At the SevenNet-l3i5 (machine-learned potential) level, Mg3S2Se4Zn3 (space group Cm, no. 8) (remark: without LO-TO splitting) shows a top zone-centre optical mode of 326 cm-1.

At the DFT (r2SCAN) level, AgGaPd2 (space group P4/mmm, no. 123) shows an a of 2.937 Å, a c lattice constant of 7.050 Å, a crystallographic density D_x of 10.66 g cm⁻³, a mean nearest-neighbour distance of 2.657 Å and a mean bond length at the Pd site for 13-fold coordination of 2.820 Å.

At the MACE-MPA-0+D3(BJ) (machine-learned potential) level, GaIn3Se4 (space group R3m, no. 160) (+0.8% uniaxial strain along [11-20]) shows a V/N of 29.0 A^3/atom.

At the SevenNet-0 (machine-learned potential) level, Ag4BrI3 (space group I-42m, no. 121) shows a polycrystalline shear modulus in the Voigt-Reuss-Hill approximation of 4.80 GPa, a Hill-averaged Young's modulus of 13.47 GPa, a second-order elastic constant C11 of 26.72 GPa, a second-order elastic constant C12 of 21.53 GPa, a second-order elastic constant C13 of 21.46 GPa and a second-order elastic constant C33 of 26.80 GPa.

At the GW (G₀W₀@r2SCAN) level, AgKO2 (space group C2/c, no. 15) shows a calculated E_g (direct) of 3.833 eV.

At the DFT (PBEsol) level, AuHfInIr (space group F-43m, no. 216) shows a wavenumber of the lowest-lying optical phonon at the Brillouin zone centre (negative if imaginary) of 58.35 cm-1.

According to r2SCAN+D3(BJ), PSF3 (space group Pmn21) has an orientationally averaged effective hole mass (harmonic average) of 2.039 m_e.

According to LDA+SOC, AlInN4Sc2 (space group P3m1, no. 156) has a CBM effective mass of 0.32 m_e.

According to TASK, KLi2P (space group R-3m, no. 166) has a calculated E_g (direct) of 2.502 eV.

At the GW (G₀W₀@r2SCAN) level, AuLaS2 (space group Pnnm, no. 58) shows a calculated E_gap of 2.39 eV.

According to mBEEF, Ag4Br5Fr (space group Immm, no. 71) has a calculated E_g (direct) of 1.551 eV.

At the optB88-vdW level, BrCdSb (space group P2_1/m, no. 11) shows a polycrystalline shear modulus in the Voigt-Reuss-Hill approximation of 10.89 GPa, a Hill-averaged Young's modulus of 27.86 GPa and a VRH Poisson's ratio of 0.279.